Calculated properties

Calculations on H loss from cyclo[CH2CH2CH2CH2CH]* to the surface, giving cyclo[CH2CH2CH2CHCH]* + H*, on Mo(321) with RPBE//rev-vdW-DF2 yield a barrier height from the adsorbed reactant to the transition state of 0.25 eV.
Calculations on the reaction TaNBr* → TaN* + Br* on N-terminated ε-TaN(10-11) with optB88-vdW//rev-vdW-DF2 (remark: the same calculation in rev-vdW-DF2 missed its lab check) yield a barrier height from the adsorbed reactant to the transition state of 0.30 eV.
Calculations on RuO–acac bond cleavage in RuO(acac)*, leaving RuO* and acac*, on Ru(10-11) (acac: acetylacetonate) with optB88-vdW//rev-vdW-DF2 (remark: the same calculation in rev-vdW-DF2 missed its lab check; DFT didn't follow the whole path) yield a barrier height from the adsorbed reactant to the transition state of 0.94 eV.
With r2SCAN+rVV10//rev-vdW-DF2, we obtain for Cl elimination from adsorbed cyclo[CH(SiCl)CHCHCHCH] to adsorbed cyclo[CH(Si)CHCHCHCH] plus adsorbed Cl on the Si-terminated CoSi2(111) surface (remark: the same calculation in rev-vdW-DF2 missed its lab check) a barrier height from the adsorbed reactant to the transition state of 0.88 eV.
With RPBE//rev-vdW-DF2, we obtain for the reaction HCOOH* → HCOO* + H* on Ir(111) precovered with 11.6 F per nm² (1.03 nm² cell) (remark: the barrier may be too high, as the path starts above the reactants' lowest state) a barrier height from the adsorbed reactant to the transition state of 1.25 eV, an activation barrier for the back reaction starting from separately adsorbed products of 1.00 eV and a difference in gas-referenced transition-state energy between the covered and clean surfaces (covered − clean) of 0.08 eV.
Calculations on the reaction cyclo[CH2CH2CH2CH2CH2CH2]* → cyclo[CH2CH2CH2CH2CH2CH]* + H* on W(110) with rev-vdW-DF2 (remark: this method missed its lab check) yield a barrier height from the adsorbed reactant to the transition state of 0.66 eV and an apparent activation energy relative to the gas-phase reactant of 0.02 eV.
With RPBE//rev-vdW-DF2, we obtain for the elementary step Ti(CH3)(NH3)Cl3* → Ti(CH3)(NH2)Cl3* + H* at the N/Ti-terminated (100) surface of TiN a barrier height from the adsorbed reactant to the transition state of 1.46 eV.
Calculations on the elementary step Mo(NH3)(CO)2* → Mo(CO)2* + NH3* on the Mo/N termination of β-Mo2N(001) with RPBE//rev-vdW-DF2 (remark: the surface itself rearranges) yield a barrier height from the adsorbed reactant to the transition state of 1.08 eV.